the Ag2 Al1 (100) surface (space group P4/nmm, #129) (5.7 Å film) was studied in WC, where its electronic density of states near the Fermi level (within about 0.2 eV) equals 0.324 states/eV per atom.

Ta3TiC4 (space group R-3m) was studied in r2SCAN, where its volume per atom equals 10.9 Å^3/atom.

Within optB88-vdW, ordered TiMnCoSn0.5Ge0.5 (space group P-4m2, #115) (remark: doubtful: it includes the strain energy of another functional's geometry) is found to have a formation energy referenced to the F-43m phases of TiMnCoGe and TiMnCoSn of 18.29 meV per atom.

V2Sn3S10 (space group C2/m) was studied in HSE06+D3(BJ) (remark: doubtful), where its theoretical band gap equals 0.21 eV.

Within MACE-MPA-0 (machine-learned potential), In_Sn (site 2 of 2) in ordered Sn0.25Si0.25Ge0.5 (space group Pmc21, #26) (1 in 8) is found to have a substitution energy of 0.25 eV.

the Ba1 Pd1 Sr3 (100) surface (space group I4mm, #107) (9.1 Å film) was studied in HSE06, where its E_vac − EF equals 2.53 eV.

Within PBEsol, the Ag1 Mg1 Sn2 Sr1 (100) surface (space group I-4m2, #119) (6.9 Å film) is found to have a γ_surf of 0.86 J/m2.

Within HSE06, Ti substituting for Mo in WMoRuNi (space group Pmm2) (1 in 8) is found to have a substitution energy of -1.21 eV.

Fe5 Mn3 (space group Pmm2, #25) was studied in PBEsol (remark: doubtful), where its lattice parameter a equals 2.437 Å, its unit cell dimension b equals 3.879 Å, its unit cell dimension c equals 8.482 Å, its mass density equals 9.198 g cm⁻³, its average distance from each atom to its closest neighbor equals 2.393 Å and its Fe–neighbour distance averaged over the 12 closest atoms equals 2.417 Å.

As_Se (site 2 of 3) in Cd6 S2 Se3 Te1 (space group Cm, #8) (1 in 9) was studied in r2SCAN, where its substitution energy equals 2.12 eV.

Within r2SCAN, Al1 La2 Pd6 (space group R-3m, #166) is found to have a volume per atom of 19.1 Å^3/atom.

As3 Ti5 (space group P63/mcm, #193) was studied in HSE06, where its electronic density of states near the Fermi level (within about 0.4 eV) equals 0.658 states/eV per atom.

the Cs2 O6 Pd1 Te1 (11-20) surface (space group P-3m1, #164) (6.4 Å film) was studied in vdW-DF2 (remark: doubtful: it includes the strain energy of another functional's geometry), where its γ_surf equals 0.36 J/m2.

Within PBEsol+DMFT, neutral V_Pt in Co2 Pt1 Te4 (space group Fd-3m, #227) (28-atom cell) is found to have a largest paramagnetic-state d-shell local moment at long times of 0.071 μB and an instantaneous d-shell moment (maximum over sites) of 1.335 μB.

Within SOGGA, Bi_Te (site 1 of 2) in ordered HgS0.4Te0.6 (space group F222, #22) (1 in 9) is found to have a theoretical HOMO-LUMO gap of 0.000 eV.

Within HSE06, the Ir1 Ta1 (110) surface (space group P4/mmm, #123) (8.1 Å film) is found to have an electronic density of states near the Fermi level (within about 0.2 eV) of 0.633 states/eV per atom.

Within GAM, ordered Ga0.5Al0.5P0.25Sb0.25As0.5 (space group Pm, #6) is found to have an isotropic shear modulus μ (Hill approximation) of 40.17 GPa, a Young's modulus E in the Hill approximation of 97.55 GPa, a maximum phonon frequency at Γ (simulation cell) of 386.3 cm^-1, a formation energy referenced to the Pmm2 phases of Ga2Al2PAs3 and Ga2Al2PSb3 of 19.28 meV per atom, a Voigt-Reuss-Hill Poisson ratio ν_VRH of 0.214 and an empirically estimated Vickers hardness of 6.066 GPa.

The (001) surface of bct Sn (space group I4/mmm) (21.9 Å film) was studied in HSE06 (remark: doubtful: it includes the strain energy of another functional's geometry), where its γ_surf equals 0.37 J/m2. Measurements on Sn (I41/amd) find a mean surface energy of 0.685 J/m² (at the melting point).

Within r2SCAN, Cl_S (site 2 of 3) in In1 P1 S3 Se1 (space group P1, #1) (1 in 18) is found to have a net spin magnetisation per cell of 1 μB and a largest on-site spin moment of 0.247 μB.

Within PBEsol+DMFT, the Co4 Ir1 Ru1 (010) surface (space group Amm2, #38) (3.9 Å film) is found to have a largest paramagnetic-state d-shell local moment at long times of 1.389 μB, an instantaneous d-shell moment (maximum over sites) of 1.827 μB and a quasiparticle mass enhancement 1/Z of 2.826.

Within HSE06, neutral V_Mo (next to 9 Mo and 5 Ta) in Mo1 Ta1 (space group P4mm, #99) (24-atom cell) is found to have an electronic density of states near the Fermi level (within about 0.4 eV) of 0.729 states/eV per atom.

Within PET-OMat-S+D3(BJ) (machine-learned potential), Br1 Cl4 Cs2 Hf1 I1 (space group I4mm, #107) is found to have an E_f of -2.15 eV per atom.

Within SG4, neutral S_Te (site 2 of 3) in ordered SnS1.25Te0.75 (space group Pm, #6) (24-atom cell, from the pure elements) (remark: doubtful: it includes the strain energy of another functional's geometry) is found to have a formation energy of -0.55 eV.

Al_Ni (site 3 of 3) in Nb1 Ni7 (space group P-6m2, #187) (1 in 21) was studied in MACE-MPA-0 (machine-learned potential), where its substitution energy equals -0.97 eV.

Within TASK, neutral Cr_Ag in Ag2 Cr3 S8 Ta1 (space group R-3m, #166) (28-atom cell) is found to have a net spin magnetisation per cell of 22.93 μB and a largest on-site spin moment of 3.983 μB.

Within HSE06, S2 Se1 Te3 Zn6 (space group P1, #1) is found to have a Te–neighbour distance averaged over the 4 closest atoms of 2.637 Å.

Within HSE06, neutral V_Si (next to 9 Si, 4 Ti and 1 W) in Si8 Ti3 W1 (space group C222, #21) (24-atom cell) is found to have an electronic density of states near the Fermi level (within about 0.4 eV) of 0.286 states/eV per atom.

In_Pb in Ca1 F6 Pb1 (space group Fm-3m, #225) (1 in 4) was studied in PBEsol, where its substitution energy equals 0.78 eV.

Within r2SCAN, the As1 Ca1 Mg1 Sb1 Sr1 (100) surface (space group Cmc21, #36) (9.0 Å film) is found to have a theoretical band gap of 1.02 eV.

Within SOGGA, the (10-10) surface of Ti2Rh3Cu (space group P-3m1) (7.4 Å film) is found to have an E_vac − EF of 4.12 eV.

Within HSE06, B_C in C4 Nb1 Ti4 (space group I4/m, #87) (1 in 16) is found to have an electronic density of states near the Fermi level (within about 0.4 eV) of 0.292 states/eV per atom.

A sheet of AuAsTe (space group Pca21) (2 layers) was studied in HSE06+D3, where its average distance from each atom to its closest neighbor equals 2.532 Å, its z_max − z_min of the atomic positions equals 13.82 Å and its mean layer spacing equals 8.300 Å.